Computed values

At the HSE06 level, cubic calcium metatantalate shows a computed least direct gap of 3.99 eV and a computed band gap with spin-orbit coupling of 3.87 eV. Measurements on CaTa2O6 (phase not stated) find a band gap of 4.0 eV.